Computed values

We ran PBEsol ΔSCF on r2SCAN+rVV10 geometries on a surface Cu atom (bonded to 9 Cu, and to O of the adsorbate; 0.1 Å above the adsorbate-free surface's top heavy atom; one of 4 alike) beside intact adsorbed O2 on clean Cu(111) (at a coverage of 1.14/nm²) and found that its copper 2p3/2 electron binding energy below the Fermi level after calibration against a single experimental peak is 932.36 eV and its Cu 2p3/2 binding energy shift relative to the substrate peak is -0.45 eV.